Computed values

Q: What does r²SCAN give for CaSc₄Ag₅ [P4/mmm]?
A: The absorption of a small sphere in water (400 to 700 nm) is 31 μm²/μm³ and the absorption of a small sphere in water (700 to 1350 nm) is 9.1 μm²/μm³.